crystal	symmetry	system	functional	remark	result
WSn3S7Se	-	sheet	AM05	-	N(E) within ~0.2 eV of E$_{F}$ 0.354 states/eV per atom
HfSeTe	P3m1	-	optB88-vdW	doubtful: it includes the strain energy of another functional's geometry	formation energy -1.15 eV atom⁻¹